{"compound": "W₇Ge", "space_group": "I4/mmm", "method": "LDA", "remark": "doubtful: it includes the strain energy of another functional's geometry", "formation enthalpy [eV/atom]": 0.14}
{"compound": "W₂TiS₅Te", "space_group": "Cm", "system": "+0.5% biaxial strain in the (001) plane", "method": "HSE06+D3", "a-axis lattice constant [angstrom]": 16.14, "unit-cell parameter b [angstrom]": 3.263, "cell length c [angstrom]": 7.451, "crystallographic density Dx [g/cm3]": 6.508, "mean NN distance [angstrom]": 2.417, "shortest Te–neighbor distance in the first coordination shell [angstrom]": 2.715}
{"compound": "Ba2PbSn2O7", "space_group": "I4/mmm", "system": "at 10 GPa", "method": "HSE06", "volume [Å^3/atom]": 14.2}
{"compound": "In₂TeS₄", "space_group": "C2/m", "method": "r2SCAN+D3(BJ)", "formation enthalpy [eV/atom]": -0.52}
{"compound": "Y₆ScInN₈", "space_group": "P2/m", "method": "PBEsol", "volume [Å^3/atom]": 13.7}
{"compound": "SnIn₂GeP₄", "space_group": "Fmm2", "method": "WC", "mean density of states in a window of roughly ±0.2 eV centred on EF [states/eV per atom]": 0.124}
{"compound": "Hf₂SnSiO₈", "space_group": "P2/m", "method": "HSE06", "calculated Eg [eV]": 4.04}
{"compound": "Pb2CdCl6", "space_group": "P-31m", "method": "rev-vdW-DF2", "formation enthalpy [eV/atom]": -1.24}